DFT results

Formula	Symmetry	Functional	Result
sodium gallium molybdenum fluoride Na2GaMoF8	Cmmm	r2SCAN+U	effective mass of holes in the a direction 9.0 m_0; hole eff. mass (b direction) 19 m_0
ordered Cs1.5K0.5AuSb	Pm	r2SCAN+rVV10	mh* (10° from a) 1.2 m_0; hole eff. mass (b direction) 2.0 m_0; hole effective mass at 10° from the c* axis 4.2 m_0
cobalt iridium antimonide Co3IrSb12	R-3	r2SCAN	hole effective mass in the ab plane 0.11 m_0; hole mass parallel to the c-axis 0.087 m_0
iron metagermanate clinopyroxene	-	r2SCAN+U	hole mass parallel to the c-axis 4.5 m_0
lithium technetium fluoride Li2TcF6	P42/mnm	r2SCAN	hole effective mass in the ab plane 6.0 m_0
C11H16O6	P21	r2SCAN+rVV10	hole eff. mass (b direction) 2.5 m_0; effective mass of holes at 2° to the c-axis 16 m_0
lithium lanthanum ruthenium oxide LiLa2RuO6	P21/c	r2SCAN	hole mass along an axis tilted 26° from [101] 2.8 m_0; hole eff. mass (b direction) 4.3 m_0; hole mass along an axis tilted 10° from [10−1] 7.4 m_0
Si2ON2	Cmc21	r2SCAN	hole eff. mass (b direction) 2.2 m_0; effective mass of holes in the a direction 2.6 m_0; hole mass parallel to the c-axis 5.7 m_0
CaAg5F8	I-4	r2SCAN	hole effective mass in the ab plane 7.2 m_0
sodium thallium fluoride NaTlF4	P4/mmm	r2SCAN	hole effective mass in the ab plane 2.3 m_0; hole mass parallel to the c-axis 18 m_0
CaICl2	P-1	r2SCAN+rVV10	mh* (2° from a) 1.4 m_0; effective hole mass along a direction 3 degrees from the crystallographic b axis 8.2 m_0
C16H20N10O8Zn	P-1	r2SCAN+rVV10	effective mass of holes at 16° to the ac-plane normal 2.1 m_0; mh* (17° from a) 30 m_0